First-principles data

The reaction Hf-O + HBr → Hf-Br + H-O of one molecule with one Hf-O bond in Hf₂Si₂O₅N₂ in non-crystalline form (for the bond with the lowest-energy transition state found) was studied in rev-vdW-DF2 on r2SCAN+rVV10 geometries (remark: barely checked against measurements; a learned potential made the glass; probably about 0.2 eV too low, to judge by coupled cluster on molecules; the search is unsure in glasses with a metal; the molecule may have easier ways to react; the attacked bond doesn't fully break), where its activation barrier (from the molecule's lowest state beside the bond) equals 0.14 eV.
Within DD-PBE0 on HSE06 geometries, nitrogen at an interstitial site adjacent to titanium on the silicon site in 4H-carborundum in P6₃mc (4H polytype, charge +2, spin 1/2, on the quasi-cubic site of Si, about Cs symmetry, nucleus: Si with 4 C at 1.84 to 1.90 Å, 2.69 Å from the atom with the most spin, mean of 2 alike) (remark: the isotropic part lacks core polarization) is found to have an isotropic ²⁹Si hyperfine coupling a of -58.2 MHz and an axial ²⁹Si hyperfine coupling b (A∥ = a + 2b) of -14.0 MHz.
Si on Ga's site with added H near the interface of Si3N4 on the polar faces of Al0.25Ga0.75N (3.2 Å into the Al0.25Ga0.75N from interface 1, the metal face, (0001), of Al0.25Ga0.75N against Si3N4) was studied in HISS (remark: one site in one model; the passivant doesn't stay bonded at the defect; its depth differs with its charge; the same calculation in HSE06 missed its lab check), where its transition level above valence band of Al0.25Ga0.75N (+2/+1) equals 3.19 eV and its transition level above valence band of Al0.25Ga0.75N (+1/0) equals 3.37 eV.
the reaction Rh(acac)(CO)2* + O* → Rh(CO)2* + CH3C(O)2CHC(CH3)O* on Rh(211) precovered with 7.9 O per nm² (1.78 nm² cell, acac: acetylacetonate) was studied in RPBE//rev-vdW-DF2 (remark: the surface itself rearranges; the layer rearranges into a higher form than its reference, and a lower one may exist; the barrier may be too low, as DFT didn't follow the whole path; DFT didn't follow the whole path), where its activation barrier from the separately adsorbed reactants equals 2.13 eV.
Within RPBE//rev-vdW-DF2, 5 Ti(CH₃CH(CH₃)O)4(g) + 6 SiH₃Cl(g) → Ti₅Si₃(s) + 20 CH₃C(CH₃)O(g) + 3 SiH₂Cl₂(g) + 16 H₂(g) (remark: this method missed its lab check, putting depositions too far uphill) is found to have an electronic reaction energy of 23.56 eV, a reaction free energy with each gas at 1 bar (200 °C) of -0.16 eV, a reaction free energy with each gas at 1 bar (300 °C) of -4.33 eV and a reaction free energy with each gas at 1 bar (400 °C) of -8.52 eV.
Within r2SCAN+rVV10 on rev-vdW-DF2 geometries, an ordered monolayer of the carboxylic acid C5H10O2 (R-COOH → RCOO* + ½ H2, R = butyl) on bare NiAl(110) (4.33 molecules per nm², 1 per cell) (remark: not checked against measurements) is found to have a reaction energy per molecule (from the uncoated surface and the gas, negative if favourable) of -1.76 eV and a work function of the uncoated surface of 4.90 eV.
Within HSE06 ΔSCF on r2SCAN geometries, lithium on the aluminum site adjacent to germanium on the aluminum site in w-aluminium nitride (charge -1, atom: Ge with 4 N at 1.82 to 1.90 Å, part of the defect) (remark: such values missed their lab check) is found to have a core-level Ge 2p binding-energy shift (relative to Ge on Al's site at charge +1) of -1.18 eV.
Within RPBE//rev-vdW-DF2, the reaction acac* + HI* → Hacac* + I* on Cu(111) (Hacac: acetylacetone (enol), acac: acetylacetonate) (remark: not checked against measurements) is found to have a reaction energy (each species adsorbed separately) of -1.85 eV.
the reactant complex of the gas-phase abstraction Rh(MeCp)(chd) + Cl → Rh(cyclo[C(CH2)CHCHCHCH])(chd) + HCl (doublet; chd: 1,3-cyclohexadiene) was studied in ωB97X-D3(BJ), where its entropy at 298 K and 1 bar relative to the separated reactants equals -112.5 J/(mol K), its Rh-Cl distance (additional bond between the two reactants) equals 2.30 Å, its Rh-Cl Mayer bond order (additional bond between the two reactants) equals 0.82, its total Hirshfeld charge on the first reactant's atoms equals 0.37 e and its net spin population on the first reactant's atoms equals 0.93.
P at the Ru(0001)/N-terminated wurtzite AlN(0001̄) coincidence interface (one solute per 0.76 nm² of interface, lattice-matched at 4:3 surface cells with a 30° twist, mismatch strain of 0.5% and 0.5% taken up by AlN) was studied in r²SCAN (remark: not checked against measurements; an idealized interface, with no sites tried inside the AlN), where its free-surface segregation energy from a substitutional site in bulk Ru (negative if bound) (solute on the Ru fracture surface) equals -2.61 eV.
Within rev-vdW-DF2, the band of the O-H stretch of hydrogen-bonded OH bonded to Hf and Si (one mode per cell) at the reacting site before the step O-HfI3* + H → O-HfI2* + HI (earlier: HfI4 binds at O-H and loses I as HI) on hydroxylated α-cristobalite SiO₂(101) (single silanols, 4.9 OH/nm²) (1.6 nm² surface cell) (remark: not checked against measurements) is found to have an infrared intensity (per cell, field normal to the surface) of 0.8 km/mol.
the post-reaction complex of the ligand exchange PtH(CH₃)(CO)₂ + BH₃ → PtH₂(CO)₂ + BH₂CH₃ in the gas phase (multiplicity: singlet) was studied in PW6B95-D3(BJ)//ωB97X-D3(BJ) (remark: not checked against measurements), where its enthalpy at 298 K relative to the separated reactants equals -108.5 kJ/mol.
Within r2SCAN+rVV10, a short-circuited RuO₂(100)/HfO₂(001)/RuO₂(100) capacitor with O-terminated electrodes and monoclinic P21/c HfO₂ (8 cation planes thick, clamped to the polar phase's lattice, twofold axis a along the polar phase's long axis, rutile RuO2 strained to fit the film, single domain, at the narrower of its two interfaces) (remark: not checked against measurements; an electrode reconstructed; an interface reacted; the film reconstructed here) is found to have an areal density of contacts from the film's Hf to the electrode's Ru of 15.3 per nm², a shortest length of contacts from the film's Hf to the electrode's Ru of 2.78 Å and a mean length of contacts from the film's Hf to the electrode's Ru of 3.38 Å.
Within r2SCAN+rVV10, the etch step (*Ge)2(*SiH)Ge• + SF6(g) → (*Ge)2(*SiH)GeF + SF5(g) (the dangling bond taking F from SF6) on Si0.5Ge0.5(100)-(2×1), with one H on each dimer atom (1.22 nm² cell) (remark: not checked against measurements; one random arrangement of the alloy) is found to have an adsorption energy before reaction (negative if bound) of -0.24 eV, a reaction energy (from the separated reactants to the separated products) of -0.57 eV, a reaction energy (from the separated reactants to the adsorbed products, before desorption) of -0.94 eV and a desorption energy of the gaseous product of 0.37 eV.
Within PBEsol ΔSCF on r2SCAN+rVV10 geometries, a surface Cu atom (bonded to O, and to O of the adsorbate; 0.6 Å below the adsorbate-free surface's top heavy atom) beside intact adsorbed iPrOH on clean Cu₂O(111) slab (surface concentration Γ = 0.81 nm⁻²) (remark: its lab check passed, but had no case like this; another termination may be more stable; the surface is metastable, as it has a lower form; includes a rearrangement of the slab; its calibration, in a metal, may not carry over; less sure for a transition metal in a compound) is found to have a core-level Cu 2p3/2 binding energy (from the vacuum level of the adsorbate-free surface, calibrated to one measured line) of 937.67 eV.
Within r2SCAN ΔSCF, silicon on the aluminum site adjacent to carbon on the aluminum site in sapphire (aluminium oxide) (charge 0, atom: Si with 6 O at 1.76 to 1.87 Å, part of the defect) (remark: such values missed their lab check; the frozen core may make Si's shifts 10 to 20% too large) is found to have a core-level Si 2p binding-energy shift (relative to Si on Al's site at charge +1) of -0.94 eV, an initial-state part of the Si 2p shift (relative to Si on Al's site at charge +1) of -0.98 eV and a final-state (screening) part of the Si 2p shift (relative to Si on Al's site at charge +1) of 0.04 eV.
the aqueous cleavage of the Si-O bond of Si(OH)3-OGe(OH)3 (a cluster model of SiGe's oxide) by F⁻ with NH4⁺ (3 additional explicit water molecules, 1 M preassociated etchant, associative pathway) was studied in ωB97M-V/SMD//B3LYP-D4 (remark: this method missed its lab check), where its Gibbs energy of the reactant complex relative to the separated reactants (25 °C) equals 2.2 kJ/mol, its Gibbs energy of the first transition state relative to the separated reactants (Si-F forms, 25 °C) equals 31.3 kJ/mol, its Gibbs energy of the intermediate relative to the separated reactants (adduct, 25 °C) equals 7.4 kJ/mol, its Gibbs energy of the second transition state relative to the separated reactants (Si-O breaks, 25 °C) equals 41.6 kJ/mol and its Gibbs energy of the product complex relative to the separated reactants (25 °C) equals 15.5 kJ/mol.
Within HSEsol, fluorine on the oxygen site adjacent to aluminum on the silicon site in hafnon (hafnium(IV) silicate) (lowest-energy configuration for each charge state) (remark: the supercell may bias an open shell's anisotropy; not checked against measurements) is found to have a lowest principal value of the elastic dipole (positive if it expands the crystal) (charge +1, Fermi level at the valence band top) of 4.8 eV, a middle principal value of the elastic dipole (positive if it expands the crystal) (charge +1, Fermi level at the valence band top) of 6.0 eV and a highest principal value of the elastic dipole (positive if it expands the crystal) (charge +1, Fermi level at the valence band top) of 12.9 eV.
An O atom (bonded to 3 Ga; 2.71 Å from the defect) at interstitial H (charge +1; as a hydroxyl; nearest metals Ga at 2.3 Å, In at 2.5 Å, In at 2.5 Å, Ga at 2.6 Å and Ga at 2.8 Å) in a-InGaZnO (In:Ga:Zn = 1:4:1) was studied in HSE06 on r2SCAN geometries (remark: such values missed their lab check; a learned potential made the glass), where its quadrupole coupling C_Q of ¹⁷O equals 6.37 MHz.
An O atom (bonded to 2 In and 2 Zn; 3.04 Å from the defect) at interstitial H (charge +1; as a hydroxyl; nearest metals Zn at 2.4 Å, Zn at 2.5 Å, Zn at 2.6 Å, In at 2.7 Å and Zn at 3.0 Å) in amorphous oxide of In and Zn in the atomic ratio 1:2 was studied in r²SCAN (remark: such values missed their lab check; a learned potential made the glass), where its quadrupole coupling C_Q of ¹⁷O equals -3.24 MHz and its field-gradient asymmetry η equals 0.55.
OH⁻-mediated Si–N bond breaking in the SiF₃-NHSiH₃ cluster model of silicon nitride in water (1 M etchant, 4 more waters treated explicitly, associative channel) was studied in PBE0-D3(BJ)/SMD//B3LYP-D4 (remark: this method missed its lab check; the vibrations don't confirm a saddle), where its Gibbs energy of the first transition state relative to the separated reactants (Si-O forms and H transfer, 25 °C) equals 26.3 kJ/mol.
Within r2SCAN + one-dimensional multiphonon theory with HSE06 coupling, Pt on Si's site next to interstitial F in diamond cubic Si in Fd-3m (net spin 1 μB at charge 0 and 0 μB at charge -1, in a metastable form at charge 0) (remark: from an extrapolated curve; other routes probably dominate; such values missed their lab check badly, and real capture can be far faster) is found to have a direct multiphonon capture cross-section at 300 K (hole capture at charge -1) of 4.9e-16 cm².
the aqueous equilibrium [Bi(C2H5NO2)(OH)(H2O)3]²⁺ ⇌ [Bi(C2H4NO2)(OH)(H2O)3]⁺ + H⁺ (ligand, in any protonation state: glycinate) was studied in LC-ωPBE-D3(BJ)/SMD//B3LYP-D4 with no outer waters and a literature proton hydration energy (remark: the same calculation in ωB97M-V/SMD missed its lab check; the method's mean absolute error on like measurements is 4.1 log units), where its pKa at 25 °C equals 1.4.
Within r²SCAN, vacancy-trapped argon in iridium in Fm3̄m (1 bar Ar, equilibrium vacancies, compound phases excluded) (remark: not checked against measurements) is found to have a log10 of the solubility in Ar atoms per host atom (100 °C) of -122.1, a log10 of the solubility in Ar atoms per host atom (400 °C) of -70.6 and a log10 of the solubility in Ar atoms per host atom (800 °C) of -46.7.
Within ωB97M-V/SMD//B3LYP-D4, F⁻ attack on the germanium model cluster Ge(GeH₃)(OH)₂-GeH₃ with Ge–Ge bond rupture in aqueous solution (no further explicit solvent waters, etchant at 1 M, associative pathway) (remark: this method missed its lab check; with so few waters the barrier may be far off; ωB97M-V's barriers for Ge and SiGe are far above those from measured etch rates) is found to have a gas-phase electronic part of the Gibbs energy barrier at 25 °C of 94.5 kJ/mol, a continuum solvation part of the Gibbs energy barrier at 25 °C of -2.9 kJ/mol, a zero-point part of the Gibbs energy barrier at 25 °C of -17.8 kJ/mol, a thermal enthalpy part of the Gibbs energy barrier at 25 °C of -0.4 kJ/mol and an entropic (-TΔS) part of the Gibbs energy barrier at 25 °C of -1.5 kJ/mol.
Within r²SCAN, an O atom (bonded to 3 Ga; 3.94 Å from the defect) at an O vacancy holding one H (charge -1; as H on metal; the missing O was bonded to 3 Ga; nearest metals Ga at 1.6 Å, Ga at 1.7 Å, Ga at 2.2 Å, Ga at 3.2 Å and Ga at 3.3 Å) in amorphous oxide of Ga and Zn in the atomic ratio 5:1 (remark: not checked against measurements; a learned potential made the glass; metals trap two of the electrons; without the cell's charged background, about 0.2 eV higher per unit of positive charge; with the core hole its sign may differ) is found to have an initial-state O 1s binding-energy shift (relative to its element's mean in the defect-free film) of 0.03 eV and an initial-state O 1s binding-energy shift (relative to the same atom without the defect) of -0.03 eV.
the reaction of the HF₂⁻ anion with InCl₂(H₂O)–NHIn(OH)₂(H₂O) (model compound for InN) that cleaves the In–N linkage in water (3 additional explicit waters, etchant concentration 1 mol/L, via initial coordination of the entering group to the metal) was studied in B3LYP-D4/C-PCM (remark: this method missed its lab check; the metal has fewer neighbors than in many solids, so may react far more easily than its film; the metal may hold too few waters; ωB97M-V's barriers on metals are below measured ones; forms with a further bridge, which can be much lower, were left out), where its Gibbs energy rise at 25 °C (between the two points that set ωB97M-V's barrier) equals 68.5 kJ/mol.
diffusion of the interstitial O along the (211) twin boundary in C11b MoSi2 was studied in r²SCAN (remark: not checked against measurements), where its segregation energy from the same defect in bulk MoSi2 (negative if bound) equals -2.15 eV.
Within optB88-vdW//rev-vdW-DF2, bond scission in Mo(NH)(PF₃)₄* to give Mo(PF₃)₄* and NH* on a β-Mo₂N(001) slab terminated by Mo and N atoms (remark: this method puts whole depositions too far uphill; a bond is so stretched that an adsorbate may be little more than its pieces) is found to have a reaction energy (each species adsorbed separately) of -0.29 eV.
A nitrogen vacancy adjacent to beryllium on the boron site in boron nitride in F4̄3m (charge -1, spin 1/2, about Cs symmetry, nucleus: N with 4 B at 1.54 to 1.56 Å, 1.54 Å from the atom with the most spin, mean of 2 alike) was studied in r2SCAN on HSE06 geometries, where its quadrupole coupling eQVzz/h of ¹⁴N equals 0.18 MHz and its net spin on the atom (in its Voronoi cell) equals 0.020 electrons.
Within RPBE on r2SCAN geometries, nickel on the vanadium site in vanadium aluminium carbide in P6₃/mmc (remark: not checked against measurements) is found to have a solution energy (against bulk Ni and bulk V) of 1.69 eV.
RuCp2 adsorbed on bare W(110) (coverage 0.88 per nm², intact) was studied in r2SCAN+rVV10 (remark: partly dissociated, with a bond stretched by over 18%), where its largest change in Ru-C bond length on adsorption equals 2.486 Å, its largest change in C-C bond length on adsorption equals 0.141 Å and its largest change in C-H bond length on adsorption equals 0.018 Å.